First-principles data

* Ir(111)-(2×2)-O (θ = 1/4, fcc sites), surface Ir atom (bonded to 9 Ir, and to Cl of the adsorbate; 1.2 Å below the adsorbate-free surface's top heavy atom) beside intact adsorbed SiH3Cl, coverage 0.98 per nm²: PBEsol ΔSCF on r2SCAN+rVV10 geometries (remark: its lab check passed, but had no case like this; at best metastable, as a reacted form is lower) EB(Ir 4f7/2) (EF = 0, calibrated to one experimental line) 60.37 eV, Ir 4f7/2 relative binding energy (substrate line set to zero) -0.44 eV